Q: What does r2SCAN meta-GGA give for interstitial C next to a vacancy of Hf in HfAl (Cmcm) (remark: not checked against measurements; a lower pair with a displaced host atom isn't counted; only metastable, as the same atoms are lower as a pair)?
A: The E_f − E_f,min for C sites, Hf-rich limit bounded by zero native defect formation energy is 3.97 eV, the E_f − E_f,min for C sites, Al-rich limit bounded by zero native defect formation energy is 2.64 eV and the ΔE_f relative to the most stable C site (midpoint chemical potentials) is 3.30 eV.